## InMe3 adsorbed on Si(100)-(2×1), with one Cl on each dimer atom, coverage 0.85 per nm², reacted: split into InC2H6Cl (with Cl from the surface, unbound) and CH3 (on Si), 1 In-C bond opened
ωB97M-V//r2SCAN+rVV10 results
remark: not checked against measurements; other products may be lower
energy change on reactive adsorption of the gas-phase molecule (negative if exothermic): -1.41 eV

## C2H4 adsorbate on non-crystalline SiO2 with an areal density of 4.1 OH groups per nm², coverage 0.69 per nm², reacted: 1 of its C on 1 Si, 1 of its C on 1 O, inserted into a surface bond, and in the surface 1 Si-O bond opened
HSE06-D3//r2SCAN+rVV10 results
remark: the same calculation in r2SCAN+rVV10 missed its lab check; one small patch, and a learned potential made the glass; the surface is metastable, as it has a lower form; other products may be lower
energy change on reactive adsorption of the gas-phase molecule (negative if exothermic): -0.62 eV